Simulation summary

1. clean m-HfO2(001), C atom (bonded to H and 2 O, and to O of the surface) of intact adsorbed HCOOH, areal coverage of 0.95 per square nanometer: HSE06 ΔSCF on r2SCAN+rVV10 geometries (remark: not checked against measurements; the surface is metastable, as it has a lower form; at best metastable, as a reacted form is lower; a bond of the surface opens) C 1s binding energy shift vs. gaseous HCOOH (reference C bonded to H and 2 O) -0.56 eV